DFT results

## monoclinic Ga4TeSe3 (Pm)
HISS+SOC results
remark: doubtful: it includes the strain energy of another functional's geometry
energy of mixing ΔE_mix (reference states: GaSe and GaTe, both in space group R3m): 17.19 meV atom⁻¹